First-principles data

Task: estimate the r2SCAN result for copper zinc silicide (Cu5Zn2Si) (I4/mmm).
Answer: width of hyperbolic range 0.00 eV